crystal & space group & method & remark & enthalpy of mixing ΔH$_{mix}$ from the P-3m1 end members Ba$_{2}$SH$_{2}$ and Sr$_{2}$SH$_{2}$ [meV/atom] \\
\hline
monoclinic ordered Ba$_{1.5}$Sr$_{0.5}$SH$_{2}$ & Cm & SOGGA11-X & doubtful: it includes the strain energy of another functional's geometry & 11.96 \\